ordered InTe0.125S0.25Se0.625, neutral selenium-on-sulfur antisite (Se_S) (site 2 of 2) in a sheet, 32-atom cell
functional: r2SCAN+D3(BJ)-ATM
remark: doubtful
ionization potential: 6.07 eV

BiO6Pb2Ru, (001) film, about 8 Å thick (on the ordered crystal's own axes)
functional: HSE
remark: not the ground state
ionization potential: 5.11 eV

Sr4CaS5 (I4/mmm), (100) surface, 6.3 Å film
functional: r²SCAN
ionization potential: 3.90 eV

NbO4V (001) (P2/c), 7.5 Å film
functional: v2-sregTM
ionization potential: 4.78 eV

Au3Bi3In4 (11-20) (P3m1), 4.4 Å film
functional: HSE12
ionization potential: 4.25 eV

BaCuPS4 (100) (I-4), 6.8 Å film
functional: GGA-PBEsol
ionization potential: 5.27 eV

CdI6Pb2 (P-31m), sheet, 2 layers
functional: rev-vdW-DF2
ionization potential: 6.44 eV

CaO3Sr2 (10-10) (P-3m1), 9.2 Å film
functional: HLE16
ionization potential: 3.73 eV

Ti2GeO6 (C2/c), (110) surface, 7.7 Å film
functional: HSEsol
ionization potential: 9.21 eV

CaHSbZn (11-20) (R3m), 6.4 Å film
functional: mBEEF
ionization potential: 4.62 eV

ordered W0.6Mo0.4S1.4Se0.6 (Cm), sheet, 2 layers
functional: rVV10
remark: doubtful
ionization potential: 4.82 eV

Cl6MgMnRb (100) (C2), 6.5 Å film
functional: r2SCAN+rVV10
ionization potential: 7.57 eV

SrTiF6 (R-3m), (11-20) surface, 14.3 Å film
functional: HSE
ionization potential: 10.93 eV

ZnGaNO (Pmc21), (010) surface, 5.6 Å film
functional: r²SCAN
ionization potential: 6.11 eV

Zn3S2Te (P3m1), (11-20) surface, 5.9 Å film
functional: HISS
ionization potential: 6.44 eV

ordered PbS0.75Se0.25 (001) (P2_1/m), 11.9 Å film
functional: MS2
ionization potential: 4.55 eV

ordered CuIn0.5Al0.5Te2 (100) (I-42m), 6.1 Å film
functional: optPBE-vdW
ionization potential: 4.84 eV

ordered Mg0.4Zn0.6Se0.4Te0.6 (11-20) (R3m), 6.4 Å film
functional: GGA-PBEsol
ionization potential: 5.42 eV

LaNiS3Sc (010) (P2_1/m), 3.7 Å film
functional: r2SCAN+rVV10
ionization potential: 4.17 eV

Cd2Cs2SnTe4 (010) (C2/m), 9.3 Å film
functional: GGA-PBEsol
ionization potential: 3.99 eV

Cl3CsGa (010) (P-1), 19.9 Å film
functional: PBEsol+D3(BJ)
ionization potential: 5.90 eV

LaAuO (R-3m), (11-20) surface, 10.1 Å film
functional: HSE
ionization potential: 3.81 eV

Ca2HN (11-20) (R-3m), 7.1 Å film
functional: GGA-PBEsol
ionization potential: 2.87 eV

AgCl6CsTe (11-20) (P312), 6.9 Å film
functional: HISS
ionization potential: 7.80 eV